First-principles data

Calculations on Mg8Si3GeO16 in Pm, no. 6 with PBE0 (remark: doubtful: it includes the strain energy of another functional's geometry) yield an energy of mixing ΔE_mix (reference states: Mg2SiO4 and Mg2GeO4, both in space group Pnma) of 2.515 meV/atom.
With PBE0, we obtain for Mg4SiGeO8 in Pmc21, no. 26 (remark: doubtful: it includes the strain energy of another functional's geometry) an energy of mixing ΔE_mix (reference states: Mg2SiO4 and Mg2GeO4, both in space group Pnma) of 3.390 meV/atom.